| crystal | case | method | remark | harmonic wavenumber (intensity-weighted mean) [cm-1] |
|---|---|---|---|---|
| Si(100)-(2×1):H with one H bonded to each Si of every dimer | band of the wag of CH2 bonded to C and N (mixed with the umbrella of CH3 bonded to C; 3 modes per cell) at the reacting site after the step Si-H* + Hf(NEtMe)4 → Si-Hf(NEtMe)3* + HNEtMe, supercell cross-section 1.2 nm² | r2SCAN+rVV10 | the product may have lower forms | 1364 |
| α-cristobalite SiO2(101) with a single-silanol density of 4.9 nm⁻² | band of the O-H stretch of weakly hydrogen-bonded OH bonded to Si (3 modes per cell) at the reacting site after the step O-H* + SiMe3Cl → O-SiMe2Cl* + CH4, supercell cross-section 1.6 nm² | GGA-PBEsol | such values missed their lab check in r2SCAN+rVV10; the product may have lower forms | 3536 |